{"compound": "gaseous Sn(allyl)", "system": "name: (allyl)tin", "method": "ωB97M-V//ωB97X-D3(BJ)", "Sn 5p contribution to the orbital occupied by the extra electron in the rearranged anion [%]": 98, "√⟨r²⟩ for the orbital holding the added electron in the rearranged anion [Å]": 2.2}